Calculated properties

EuPSe3 (space group P2_1/c) by HSE06 -> theoretical minimum vertical gap between the valence and conduction bands 2.15 eV
GeSi2Se6 (space group C2/c) by r²SCAN+rVV10 -> mh at 9° to the (100) plane normal 0.67 m₀, hole mass along the b-axis 0.94 m₀, hole effective mass mh* at 9° from [001] 3.9 m₀
Ir3Rh12Cr (space group P4/mmm) by r2SCAN -> net magnetization 0.1 μB/atom
ZnPt14Nb (space group P4/mmm) by r2SCAN -> ΔHf -0.3 eV/atom
ZnTe2O5 (space group Pbcn) by r2SCAN -> bulk modulus K 71 GPa
Ho2LaNa3Te6 (space group C2/m) by r²SCAN+rVV10 (remark: 4f levels left out) -> energy above the convex hull 5 meV/atom, mass per unit volume 5.66 g/cm^3, DFT+SOC formation energy -1.570 eV/atom
Ni4Mg3As4 (space group Immm) by r2SCAN -> bulk modulus K 116 GPa
LaAgZn2Al (space group Imm2) by r2SCAN (remark: metallic, and in good metals electrons carry most of the heat) -> B/G 2.51, speed of longitudinal sound waves 4.24 km s⁻¹, speed of sound (transverse waves) 2.17 km s⁻¹, average elastic wave velocity vm 2.43 km s⁻¹, TD 264 K, theoretical minimum κL 0.64 W/m·K
In5Pd4Sr2 (space group Fmmm) by r2SCAN -> shortest Pd–In bond length 2.69 Å, shortest Sr–Pd bond length 3.40 Å
BiNdO4 (space group P2/c) by HSE06 (remark: 4f levels left out) -> theoretical minimum vertical gap between the valence and conduction bands 2.24 eV, bandgap calculated with spin–orbit coupling (SOC) 2.19 eV, theoretical Eg^dir (with SOC) 2.26 eV
Nb8Sn2Ge (space group C2/m) by r2SCAN -> bandgap calculated with spin–orbit coupling (SOC) 0.00 eV
W2ScYC3 (space group Cm) by r2SCAN -> colour parameter L* 72, a* value 2, b* (CIELAB color) 9, chroma (C*ab) 9